Computed values

According to optB86b-vdW, the Sr-La-Co compound SrLaCo (space group Cmcm) has a mean density of states in a window of roughly ±0.4 eV centred on EF of 1.428 states/eV per atom.